Calculated properties

According to r2SCAN+U+rVV10, monoclinic TiRb3Cl6 (C2/c) has an average Bader charge of Rb of 0.87 e, an average Bader charge of Ti of 1.94 e and an average Bader charge of Cl of -0.76 e.
According to r2SCAN+rVV10 shifted to the HSE06 gap, orthorhombic MgLa2S4 (Pnma) has an optical absorption edge at 1 μm⁻¹ (direct transitions only) of 3.88 eV, a calculated onset energy in excess of the band gap E_g of 0.17 eV, an optical absorption edge at 10 μm⁻¹ (direct transitions only) of 4.24 eV, a direct absorption coefficient at 589 nm of 0.00 per μm and a theoretical maximum power conversion efficiency of a 0.5 μm thick solar cell from direct absorption of 0.2 %.
According to r2SCAN+rVV10, monoclinic C12H11N5O (P2_1) has an electron effective mass m* of 19.00 m_e.
According to r2SCAN, Zr6AsCl15 (Im-3m) has a DOS effective mass m_d* of the conduction band of 5.6 m_e, a 300 K effective density of conduction-band states N_C of 3.3e+20 cm⁻³, an energy distance from the lowest conduction band to the next of 0.00 eV, a hole effective mass of 2.1 m_e, a m*_DOS,h of 7.5 m_e and an effective density of states at the valence band edge at 300 K of 5.1e+20 cm⁻³.